Computed values

hydrogenated amorphous silicon carbonitride (SiCN:H) with 39% H (modelled as Si36N22C28H54), one CO molecule, at one cell's bottleneck, in a ring of 13 Si, 10 C and 3 N atoms, centred 1.81 Å from the nearest atom of the undisturbed glass, closest contact O to H 2.27 Å | r2SCAN+rVV10 (remark: the glass is a bond-switching model; for the intact gas, which may also react with the glass) | length of the hop over the barrier 5.7 Å | largest net move of an atom of the glass in the hop over the barrier 0.2 Å | barrier of that single hop from its shallower side (at coarser settings) 0.54 eV | barrier of that single hop from its deeper side (at coarser settings) 0.69 eV
a-SiO2, one CO molecule, at the bottleneck of one simulation cell, within a ring of 9 Si and 9 O, centered 2.56 Å from the nearest atom of the unperturbed glass, shortest contact C···O 2.74 Å | r2SCAN+rVV10 (remark: a learned potential made the glass) | length of the hop over the barrier 3.2 Å | largest net move of an atom of the glass in the hop over the barrier 0.2 Å | barrier of that single hop from its shallower side (at coarser settings) 0.03 eV | barrier of that single hop from its deeper side (at coarser settings) 0.22 eV
organosilicate glass (SiCOH) with CH3/Si = 2/3 (Si27C18O45H54 model), one N2 molecule, at one supercell's bottleneck, with a closest N–H contact of 2.29 Å and its centre 1.9 Å from the nearest atom of the empty host | r2SCAN+rVV10 (remark: the glass is a bond-switching model) | length of the hop over the barrier 8.6 Å | largest net move of an atom of the glass in the hop over the barrier 0.4 Å | barrier of that single hop from its shallower side (at coarser settings) 0.69 eV | barrier of that single hop from its deeper side (at coarser settings) 0.73 eV
amorphous SiO2 with one OH group per six Si atoms (Si36O75H6 model), one Ne atom, at the bottleneck of one simulation cell, within a ring of 7 Si and 7 O, centered 2.1 Å from the nearest atom of the unperturbed glass, shortest contact Ne···O 2.34 Å | r2SCAN+rVV10 (remark: the glass is a bond-switching model) | length of the hop over the barrier 4.7 Å | largest net move of an atom of the glass in the hop over the barrier 0.2 Å | barrier of that single hop from its shallower side (at coarser settings) 0.30 eV | barrier of that single hop from its deeper side (at coarser settings) 0.54 eV
a-SiOCN containing 11 at.% H (Si40O40N18C10H14 cell), one H2 molecule, migration bottleneck in a single cell, within a ring of 8 Si, 2 C, 1 N and 5 O, nearest atom of the unperturbed glass 2.1 Å from the center, H–O the shortest contact at 2.16 Å | r2SCAN+rVV10 (remark: the glass is a bond-switching model) | length of the hop over the barrier 5.9 Å | largest net move of an atom of the glass in the hop over the barrier 0.1 Å | barrier of that single hop from its shallower side (at coarser settings) 0.25 eV | barrier of that single hop from its deeper side (at coarser settings) 0.47 eV
OSG (SiCOH) with one methyl group per three Si atoms (modeled as Si30C10O55H30), one H2 molecule, one cell, at the bottleneck, ring composition Si11O11, d(center–nearest atom, pristine glass) = 1.76 Å, contact d_min = 2.01 Å (H···H) | r2SCAN+rVV10 (remark: the glass is a bond-switching model) | length of the hop over the barrier 5.0 Å | largest net move of an atom of the glass in the hop over the barrier 0.2 Å | barrier of that single hop from its shallower side (at coarser settings) 0.38 eV | barrier of that single hop from its deeper side (at coarser settings) 0.40 eV
a-HfSiO4, one triplet O2 molecule, at the bottleneck of one cell, ring of 2 Hf, 6 Si and 8 O atoms, centered 1.45 Å from the nearest atom of the unperturbed glass, shortest contact O–O 2.42 Å | r2SCAN+rVV10 (remark: a learned potential made the glass; bonds of the glass change; the search can miss sites where the gas takes an electron or reacts) | length of the hop over the barrier 4.9 Å | largest net move of an atom of the glass in the hop over the barrier 0.3 Å | barrier of that single hop from its shallower side (at coarser settings) 0.56 eV | barrier of that single hop from its deeper side (at coarser settings) 0.63 eV
a-C:H (36 at.% H, C96H54), one triplet O2 molecule, at the diffusion bottleneck of one model cell, within a ring of 26 carbon atoms, centred 1.43 Å from the nearest atom of the undistorted glass, with a closest contact of 1.70 Å between O and H | r2SCAN+rVV10 (remark: the glass is a bond-switching model; the search can miss sites where the gas takes an electron or reacts) | length of the hop over the barrier 6.9 Å | largest net move of an atom of the glass in the hop over the barrier 0.1 Å | barrier of that single hop from its shallower side (at coarser settings) 1.65 eV | barrier of that single hop from its deeper side (at coarser settings) 1.95 eV
organosilicate glass (SiCOH) with CH2 as a quarter of its bridges (modelled as Si32C16O48H32), one Kr atom, at one cell's bottleneck, in a ring of 10 Si, 3 C and 7 O atoms, centred 1.6 Å from the nearest atom of the undisturbed glass, closest contact Kr to H 2.42 Å | r2SCAN+rVV10 (remark: the glass is a bond-switching model) | length of the hop over the barrier 6.7 Å | largest net move of an atom of the glass in the hop over the barrier 0.4 Å | barrier of that single hop from its shallower side (at coarser settings) 1.01 eV | barrier of that single hop from its deeper side (at coarser settings) 1.81 eV
amorphous Si40C44H60 (SiC:H, [H] = 42 at.%), one Kr atom, at one supercell's bottleneck, with a closest Kr–H contact of 2.28 Å and its centre 1.42 Å from the nearest atom of the empty host | r2SCAN+rVV10 (remark: the glass is a bond-switching model) | length of the hop over the barrier 4.5 Å | largest net move of an atom of the glass in the hop over the barrier 0.6 Å | barrier of that single hop from its shallower side (at coarser settings) 1.47 eV | barrier of that single hop from its deeper side (at coarser settings) 2.47 eV
OSG (SiCOH) with one methyl group per Si atom (modeled as Si22C22O33H66), one CO2 molecule, at one supercell's bottleneck, with a closest O–H contact of 2.48 Å and its centre 1.48 Å from the nearest atom of the empty host | r2SCAN+rVV10 (remark: the glass is a bond-switching model) | length of the hop over the barrier 3.6 Å | largest net move of an atom of the glass in the hop over the barrier 1.4 Å | barrier of that single hop from its shallower side (at coarser settings) 0.22 eV | barrier of that single hop from its deeper side (at coarser settings) 0.23 eV
phosphosilicate glass with one P to eight Si (modelled as Si32P4O74), one N2 molecule, at one cell's bottleneck, in a ring of 6 Si, 1 P and 7 O atoms, centred 1.99 Å from the nearest atom of the undisturbed glass, closest contact N to O 2.55 Å | r2SCAN+rVV10 (remark: the glass is a bond-switching model) | length of the hop over the barrier 5.8 Å | largest net move of an atom of the glass in the hop over the barrier 0.2 Å | barrier of that single hop from its shallower side (at coarser settings) 1.13 eV | barrier of that single hop from its deeper side (at coarser settings) 1.43 eV
a-Si4O5N2, one Cl2 molecule, diffusion bottleneck of a single cell, in an Si8N4O4 ring, centered 1.91 Å from the closest atom of the guest-free glass, closest contact d(Cl–O) = 2.50 Å | r2SCAN+rVV10 (remark: a learned potential made the glass; for the intact gas, which may also react with the glass) | length of the hop over the barrier 5.3 Å | largest net move of an atom of the glass in the hop over the barrier 0.7 Å | barrier of that single hop from its shallower side (at coarser settings) 1.96 eV | barrier of that single hop from its deeper side (at coarser settings) 3.99 eV
amorphous SiBCN with 8% H (modelled as Si28B24N54C8H10), one H2 molecule, at one cell's bottleneck, in a ring of 4 Si, 5 B and 9 N atoms, centred 1.78 Å from the nearest atom of the undisturbed glass, closest contact H to H 1.84 Å | r2SCAN+rVV10 (remark: the glass is a bond-switching model; for the intact gas, which may also react with the glass) | length of the hop over the barrier 3.2 Å | largest net move of an atom of the glass in the hop over the barrier 0.0 Å | barrier of that single hop from its shallower side (at coarser settings) 0.08 eV | barrier of that single hop from its deeper side (at coarser settings) 0.25 eV
a-HfO2, one Ne atom, at the bottleneck of one simulation cell, within a ring of 4 Hf and 4 O, centered 1.47 Å from the nearest atom of the unperturbed glass, shortest contact Ne···O 2.12 Å | r2SCAN+rVV10 (remark: a learned potential made the glass; bonds of the glass change) | length of the hop over the barrier 3.6 Å | largest net move of an atom of the glass in the hop over the barrier 0.3 Å | barrier of that single hop from its shallower side (at coarser settings) 1.19 eV | barrier of that single hop from its deeper side (at coarser settings) 1.33 eV
hydrogenated amorphous silicon nitride (SiN:H) with 20% H (modelled as Si44N62H26), one CH4 molecule, at one cell's bottleneck, in a ring of 9 Si and 9 N atoms, centred 1.23 Å from the nearest atom of the undisturbed glass, closest contact H to H 1.59 Å | r2SCAN+rVV10 (remark: the glass is a bond-switching model) | length of the hop over the barrier 4.9 Å | largest net move of an atom of the glass in the hop over the barrier 0.7 Å | barrier of that single hop from its shallower side (at coarser settings) 1.83 eV | barrier of that single hop from its deeper side (at coarser settings) 3.01 eV
amorphous SiCN:H dielectric whose H atomic fraction is 21% (represented by Si46N32C26H28), one CO molecule, migration bottleneck in a single cell, within a ring of 11 Si, 7 C and 4 N, nearest atom of the unperturbed glass 1.87 Å from the center, O–H the shortest contact at 2.07 Å | r2SCAN+rVV10 (remark: the glass is a bond-switching model; for the intact gas, which may also react with the glass) | length of the hop over the barrier 6.1 Å | largest net move of an atom of the glass in the hop over the barrier 0.1 Å | barrier of that single hop from its shallower side (at coarser settings) 0.53 eV | barrier of that single hop from its deeper side (at coarser settings) 0.67 eV